{"formula": "Pt2Ni", "sg": "I4/mmm", "xc": "DFT-PBEsol", "magnetic moment per atom [μB/atom]": 0.45}
{"formula": "Co1 Fe2 Mn1", "sg": "P4/mmm, no. 123", "case": "periodic 1/1 multilayer", "xc": "DFT-PBEsol", "magnetic moment per atom [μB/atom]": 1.85}
{"formula": "Co1 Cr4 Rh1", "sg": "Pmma, no. 51", "case": "periodic 2/2 multilayer", "xc": "DFT-r2SCAN", "remark": "doubtful: the cells may be in different spin or electronic states, so their differences needn't come from the stated change", "magnetic moment per atom [μB/atom]": 0.23}
{"formula": "Cr1 Fe1 Ir6", "sg": "P4/mmm, no. 123", "case": "periodic 1/1 multilayer", "xc": "optPBE-vdW", "magnetic moment per atom [μB/atom]": 0.51}
{"formula": "MoIrCo2", "sg": "Ama2", "xc": "BEEF-vdW", "magnetic moment per atom [μB/atom]": 0.30}
{"formula": "Ba2 Co3 Pb4 Rh3", "sg": "P6/mmm, no. 191", "case": "periodic 1/1 multilayer", "xc": "PBEsol+SOC", "remark": "doubtful", "magnetic moment per atom [μB/atom]": 0.10}
{"formula": "As1 Gd2 O8 V1", "sg": "I-4m2, no. 119", "case": "periodic 1/1 multilayer", "xc": "optB88-vdW+U+SOC", "magnetic moment per atom [μB/atom]": 1.16}
{"formula": "Al1 Co4 Ga1 Nb2", "sg": "P4/mmm, no. 123", "case": "periodic 1/1 multilayer", "xc": "WC", "magnetic moment per atom [μB/atom]": 0.50}
{"formula": "Sc3Ru2Fe", "sg": "Cmmm", "xc": "HISS", "magnetic moment per atom [μB/atom]": 0.33}
{"formula": "Ru6Co4CuNi", "sg": "P3m1", "case": "2 + 2 superlattice", "xc": "DFT-PBEsol", "magnetic moment per atom [μB/atom]": 0.57}
{"formula": "Cu2 La1 O6 Pr1", "sg": "R32, no. 155", "case": "periodic 1/1 multilayer", "xc": "DFT-PBEsol", "magnetic moment per atom [μB/atom]": 0.16}
{"formula": "Co1 In1 Pd2 Sb1", "sg": "P-6m2, no. 187", "xc": "GAM", "remark": "doubtful", "magnetic moment per atom [μB/atom]": 0.16}